{"formula": "transition state of the gas-phase reaction MoH2Cp2 + Si(OOH)(OSiH3)3 → MoH(OOSi(OSiH3)3)Cp2 + H2", "case": "singlet path; second reactant: a molecular model of a hydroperoxide; surface modeled: silica", "xc": "ωB97X-D3(BJ)", "remark": "another of the model's groups binds in the highest saddle, which may lie too low", "length of the forming H–H bond [Å]": 0.78, "Mayer bond order of the nascent H–H bond": 0.81}
{"formula": "LiTaO3", "sg": "R3c", "case": "LiNbO3-type structure, in biaxial tension in (0001), equal strains in the plane, free along its normal", "xc": "r²SCAN", "remark": "the structure may change to another form before the highest stress; past the first instability in r2SCAN", "minimum acoustic tensor eigenvalue ρv² under 10.5% biaxial strain [GPa]": -210.7, "minimum acoustic tensor eigenvalue ρv² under 12% biaxial strain [GPa]": -11.2, "minimum acoustic tensor eigenvalue ρv² under 13.2% biaxial strain [GPa]": -440.2, "minimum acoustic tensor eigenvalue ρv² under 20% biaxial strain [GPa]": -101.3}
{"formula": "monoclinic HfO2", "sg": "P21/c, monoclinic", "case": "complex formed by substitutional strontium on the hafnium site and an oxygen vacancy, O sublattice position coordinated by 3 Hf atoms, mean separation 2.08 Å, total spin magnetization 0 μB (charge state +2), 1 μB (charge state +1), metastable state of the +1 defect", "xc": "HSE06", "remark": "one charge is never the lowest (negative U); the carrier changes its orbital on the way; such barriers missed their lab check, and real ones can be far lower", "Marcus-theory energy barrier to electron capture, initial charge +2 [eV]": 0.07}
{"formula": "4H-SiC", "sg": "P63mc, hexagonal", "case": "complex formed by substitutional scandium on the silicon site and a silicon antisite on the carbon site, 4H polytype, charge 0, spin 1/2, on the quasi-cubic site of C and the quasi-cubic site of Si, about C3v symmetry, nucleus: Si with 3 Si at 2.17 to 2.18 Å and 1 Sc at 2.53 Å, part of the defect and with the most spin", "xc": "HSE06", "remark": "the isotropic part lacks core polarization", "²⁹Si a_iso [MHz]": -133, "anisotropic ²⁹Si hyperfine constant b (A∥ = a + 2b) [MHz]": -66.5}
{"formula": "W", "sg": "Im-3m, cubic", "case": "ordered substitutional alloy with In occupying 1/16 of the W sites, W15In (Pm-3m), neutral cell", "xc": "PBEsol", "mean lattice parameter ⟨a⟩ (host-cell basis) [Å]": 3.168}
{"formula": "a bilayer of PtSSe (Se-Pt-S from the bottom) on HfS2 midway between AbC AbC and AbC BcA stacking", "case": "sites lettered from the bottom, anions in capitals, strained to a common lattice", "xc": "r²SCAN+rVV10", "remark": "not checked against measurements", "interlayer sliding energy measured from the AbC AbC registry [meV per unit cell]": 20.02, "distance from the top atomic plane of the lower layer to the bottom atomic plane of the upper layer [Å]": 3.230, "electrostatic potential of the top vacuum region relative to the bottom one [mV]": -705.1}
{"formula": "ZrSi2", "sg": "Cmcm", "case": "Ti on Si's site, the lowest of the inequivalent sites", "xc": "RPBE on r²SCAN geometries", "remark": "not checked against measurements", "Ti impurity formation energy, referenced to bulk Ti and bulk Si [eV]": 0.61}
{"formula": "amorphous InGaZnO4 with a low mass density of 5.24 g cm⁻³", "case": "Zn atom (bonded to 5 O; 3.93 Å from the defect) at an O vacancy with one H 2.6 Å away (charge -1; as H on metal; the missing O was bonded to 2 In and 2 Zn; the metals nearest to the vacant site are In at 1.6 Å, In at 2.0 Å, Zn at 2.2 Å, Zn at 2.3 Å and Ga at 3.4 Å)", "xc": "LAK on r²SCAN geometries", "remark": "such values missed their lab check; a learned potential made the glass; metals trap two of the electrons, and in HSE06 such forms are almost never as stable as charge +1", "C_Q(⁶⁷Zn) [MHz]": 13.7}
{"formula": "PtAl2", "sg": "Fm-3m, cubic", "case": "vacancy-mediated migration of silicon, occupying the Al lattice site, associated with a missing Al atom", "xc": "r²SCAN", "remark": "not checked against measurements; activation energies built on it missed their lab check", "migration energy for three-dimensional diffusion [eV]": 1.52, "highest transition-state energy among the impurity hops, referenced to the ground-state impurity–vacancy complex [eV]": 1.52}
{"formula": "clean (100) facet of the cubic polymorph of TaN (distorted structure)", "case": "surface Ta atom (bonded to 5 N, and to O of the adsorbate; 0.5 Å below the adsorbate-free surface's top heavy atom; one of 2 alike) beside the adsorbed product of the step MoO2Cl2 → MoO2Cl* + Cl*, surface concentration Γ = 0.65 nm⁻²", "xc": "r²SCAN+rVV10", "remark": "the thin slab distorts; the surface is metastable, as it has a lower form; the program warned about the relaxation's electronic state; the product may have lower forms", "Ta-N bond length (min) [Å]": 2.16, "length of the longest tantalum–nitrogen bond [Å]": 2.33, "tantalum–oxygen bond distance to the adsorbate [Å]": 1.92}
{"formula": "Ga-Zn-O in the amorphous phase (Ga:Zn at. ratio 1:2)", "case": "O atom (bonded to 2 Ga and 1 Zn; 3.92 Å from the defect) at an O vacancy holding one H (charge +1; as H on metal; the missing O was bonded to 1 Ga and 2 Zn; nearest metals Ga at 1.7 Å, Zn at 2.0 Å, Zn at 2.1 Å, Ga at 3.0 Å and Zn at 3.4 Å)", "xc": "HSE06 on r²SCAN geometries", "remark": "such values missed their lab check; a learned potential made the glass", "¹⁷O quadrupole coupling constant (C_Q) [MHz]": 4.63}
{"formula": "a Ga dangling bond (backed by three N) near the interface of SiO2 on the polar faces of Al0.25Ga0.75N", "case": "0.6 Å into the Al0.25Ga0.75N from interface 1, the metal face, (0001), of Al0.25Ga0.75N against SiO2, total charge 0, reaction: among the atoms of Ga-H + H2O, a step that breaks Ga-H and O-H and forms Ga-O and H-H", "xc": "r²SCAN + harmonic transition-state theory", "remark": "one path at one site in one model; a more direct path may be much lower; only H's modes are counted, with one too many at the saddle; no tunnelling; not checked against measurements", "forward H/D kinetic isotope effect at 125 °C": 1.3, "forward H/D kinetic isotope effect at 400 °C": 1.1}
{"formula": "amorphous-phase In2O3", "case": "O atom (bonded to 4 In; 3.78 Å from the defect) at interstitial H (charge -1; as a hydroxyl; nearest metals In at 2.5 Å, In at 2.6 Å, In at 2.7 Å, In at 2.8 Å and In at 2.9 Å)", "xc": "r²SCAN", "remark": "not checked against measurements; a learned potential made the glass; it may ionize in a larger cell; metals trap two of the electrons, and in HSE06 such forms are almost never as stable as charge +1; includes a lasting rearrangement of the glass; without the cell's charged background, about 0.2 eV higher per unit of positive charge; with the core hole its sign may differ", "initial-state O 1s core-level shift (CLS) from the mean O binding energy in the defect-free film [eV]": 0.17, "initial-state O 1s core-level binding energy shift relative to the same atom in the defect-free structure [eV]": 0.26}
{"formula": "transition state for the gas-phase protolysis reaction Ga(CH3)(NH2)2 + NH3 → Ga(NH2)3 + CH4", "case": "on the S = 0 spin surface", "xc": "ωB97X-D3(BJ)", "r_Ga–C (breaking bond) [Å]": 2.27, "Ga-C Mayer bond order (breaking bond)": 0.52, "r_H–N (breaking bond) [Å]": 1.32, "H-N Mayer bond order (breaking bond)": 0.40, "forming Ga–N bond length [Å]": 1.98, "BO_Mayer(Ga–N) of the forming bond": 0.69}
{"formula": "B1 MgO", "case": "complex formed by substitutional lithium on the magnesium site and a magnesium vacancy, in the lowest-energy configuration along its migration path", "xc": "PBEsol", "remark": "the pair may not be bound; a rival form or path lies close; not checked against measurements", "lowest diagonal component of the elastic dipole tensor in its principal axes, for charge state -3 and a Fermi level at the valence band edge (positive if it swells the crystal) [eV]": 4.5, "P2 (principal elastic dipole components ordered P1 ≤ P2 ≤ P3, positive = expansive), q = -3, EF = E_VBM [eV]": 7.1, "largest eigenvalue of the defect force-dipole tensor at charge -3, with the Fermi level at the valence band edge (positive when the defect expands the lattice) [eV]": 7.1}
{"formula": "Ni2Si", "sg": "Pnma, orthorhombic", "case": "Ti solute, rich limits from the elemental reference phases or the onset of spontaneous vacancy formation, neglecting secondary compound phases", "xc": "optB86b-vdW on r²SCAN geometries", "remark": "not checked against measurements; this route is in doubt", "activation energy for interstitial diffusion at equilibrium under Ni-rich conditions, referenced to the most stable site [eV]": 5.16, "activation energy for interstitial diffusion at equilibrium under Si-rich conditions, referenced to the most stable site [eV]": 4.60}
{"formula": "gas-phase ligand exchange between Ir(CH3)F5 and Al(CH3)3 to form Ir(CH3)2F4 and Al(CH3)2F", "xc": "ωB97X-D3(BJ)", "r_Ir–C (new bond in product 1) [Å]": 2.04, "first-product Mayer bond order for the newly created Ir–C bond": 0.91, "Ir Hirshfeld charge (first product) [e]": 0.60, "newly formed Al–F bond distance in product 2 [Å]": 1.67, "Mayer's bond order for the new aluminum-fluorine bond in the second-listed product": 1.06, "Hirshfeld charge of the aluminum atom in the second product [e]": 0.65}
{"formula": "bixbyite Y2O3", "case": "complex formed by substitutional calcium on the yttrium site and substitutional nitrogen on the oxygen site, charge +1, spin 1/2, on the Y site with 6 O at a mean 2.28 Å, about C1 symmetry, nucleus: Y with 6 O at 2.18 to 2.52 Å, 3.36 Å from the atom with the most spin", "xc": "HSE06", "remark": "the isotropic part lacks core polarization", "⁸⁹Y hyperfine A-tensor eigenvalue of smallest magnitude [MHz]": -4.59, "intermediate-magnitude principal component of A(⁸⁹Y) [MHz]": -4.64, "largest-magnitude principal component of A(⁸⁹Y) [MHz]": -7.25}
{"formula": "ZrCp(NMe2)3 adsorbed on bare β-Si3N4(0001)", "case": "coverage 0.67 per nm², intact", "xc": "r²SCAN+rVV10", "remark": "not checked against measurements; partly dissociated, with a bond stretched by over 18%; the surface is metastable, as it has a lower form", "E_ads (negative for stable adsorption) [eV]": -7.69}
{"formula": "B atom occupying an Ti site in amorphous Ti35Al15N50", "case": "site-averaged", "xc": "r²SCAN", "remark": "not checked against measurements; a learned potential made the glass; some hops differ from the host atom's; only 2 sites gave a value; sites were chosen for an easy hop of the host's atom", "attractive interaction energy with a neighbouring Ti vacancy (negative if repulsive) [eV]": 0.42}
{"formula": "non-crystalline In–Ga–Zn oxide with [In]:[Ga]:[Zn] = 5:1:6", "case": "In atom (neighbours O at 2.04, 2.05 and 2.31 Å; H at 2.13 Å; nearest metal Zn at 2.97 Å; 2.1 Å from the defect) with the most spin in its sphere at an O vacancy holding one H (charge 0; as H on metal; the missing O was bonded to 1 In, 1 Ga and 1 Zn; nearest metals Ga at 2.0 Å, In at 2.1 Å, Zn at 2.5 Å, Zn at 3.3 Å and Zn at 3.7 Å)", "xc": "r²SCAN", "remark": "a learned potential made the glass; it may ionize in a larger cell; this form is never the stable one in HSE06", "s-orbital spin population in the atom's PAW sphere [electrons]": 0.159, "α minus β p-electron population in the atom's PAW sphere [electrons]": 0.099, "on-site d spin population (PAW sphere) [electrons]": -0.004}
{"formula": "HfSiO4", "sg": "I41/amd, tetragonal", "case": "silicon vacancy, charge +2, spin 2, about Cs symmetry, nucleus: O with 2 Hf at 2.08 to 2.13 Å and 1 O at 2.20 Å, with the most spin", "xc": "HSE06", "remark": "a lower, rearranged state exists; the state is in doubt", "isotropic part of the ¹⁷O hyperfine tensor [MHz]": -13.5, "¹⁷O anisotropic HFCC A_aniso (A∥ = A_iso + 2A_aniso) [MHz]": -32.2, "quadrupolar coupling constant χ of oxygen-17 [MHz]": -15.0, "quadrupolar asymmetry parameter ηQ": 0.33, "atomic spin population (Voronoi partitioning) [electrons]": 0.868, "s-orbital spin population in the atom's PAW sphere [electrons]": 0.013}
{"formula": "Ga-Zn-O in the amorphous phase (Ga:Zn at. ratio 5:1)", "case": "Ga atom (neighbours O at 1.80, 1.83, 1.85 and 1.86 Å; nearest metal Ga at 3.12 Å; 4.22 Å from the defect) at an O vacancy holding one H (charge 0; as H on metal; the missing O was bonded to 3 Ga and 1 Zn; nearest metals Ga at 1.6 Å, Ga at 1.9 Å, Ga at 2.0 Å, Zn at 2.6 Å and Ga at 3.5 Å)", "xc": "r²SCAN", "remark": "not checked against measurements; a learned potential made the glass; this method's Ga and In couplings were 30 to 70% too small in two measured radicals; the isotropic part lacks core polarization; this form is never the stable one in HSE06", "isotropic average Tr(A)/3 of the ⁶⁹Ga hyperfine tensor [MHz]": 109, "smallest-magnitude principal value of the ⁶⁹Ga hyperfine tensor [MHz]": 105, "principal ⁶⁹Ga HFCC (middle in magnitude) [MHz]": 106, "principal value of A(⁶⁹Ga) with the largest magnitude [MHz]": 115}
{"formula": "HfN", "sg": "Fm-3m", "case": "free-standing 1.8 nm thick (100) film, 8 atomic layers, 300 K, current along [001]", "xc": "RPBE on rescaled r²SCAN geometries", "remark": "not checked against measurements", "width-normalized ballistic conductance at ΔEF = -0.2 eV [G₀/nm]": 20.6, "width-normalized ballistic conductance at ΔEF = -0.1 eV [G₀/nm]": 20.6, "width-normalized ballistic conductance at ΔEF = +0.1 eV [G₀/nm]": 20.8, "width-normalized ballistic conductance at ΔEF = +0.2 eV [G₀/nm]": 21.4}